Calculated properties

Cd1 Pb1 Sn2 Te4 [P2/m, monoclinic], on the lattice of MgPbSn2Te4 / r2SCAN meta-GGA / average nearest-neighbour interatomic distance: 3.133 Å / mean distance d_avg of the 6 nearest atoms from the Cd site: 3.109 Å